Crystal & Symmetry & Theory & Remark & E$_{mix}$ (ref. V$_3$Au and Zr$_3$Au, both Pm$\bar{3}$n) [meV atom⁻¹] & Voigt-Reuss-Hill Poisson ratio ν$_{VRH}$ & Longitudinal acoustic velocity (polycrystalline average) [km s⁻¹] & Aggregate shear-wave velocity V$_S$ [km s⁻¹] & Elastic-constant Debye temperature T$_D$ [K] \\
\hline
Zr$_5$VAu$_2$ & P$\bar{4}$m2 & GGA-PBEsol & not the ground state & 42.36 & 0.294 & 4.783 & 2.583 & 320.6 \\